- GaAl2CrS6 (space group C2/c): r2SCAN meta-GGA r.m.s. amplitude of vibration of gallium parallel to the a axis at 298 K 0.105 angstrom, √⟨u_b²⟩ of Ga at 298 K 0.098 angstrom, square root of the c-axis mean-square displacement (MSD) of Ga at 298 K 0.088 angstrom, r.m.s. amplitude of vibration of aluminum parallel to the a axis at 298 K 0.085 angstrom, √⟨u_b²⟩ of Al at 298 K 0.085 angstrom, square root of the c-axis mean-square displacement (MSD) of Al at 298 K 0.084 angstrom
- Ba2Bi3 (space group Immm): r2SCAN+rVV10 r.m.s. amplitude of vibration of barium parallel to the a axis at 298 K 0.130 angstrom, √⟨u_b²⟩ of Ba at 298 K 0.155 angstrom, square root of the c-axis mean-square displacement (MSD) of Ba at 298 K 0.109 angstrom, r.m.s. amplitude of vibration of bismuth parallel to the a axis at 298 K 0.150 angstrom, √⟨u_b²⟩ of Bi at 298 K 0.165 angstrom, square root of the c-axis mean-square displacement (MSD) of Bi at 298 K 0.114 angstrom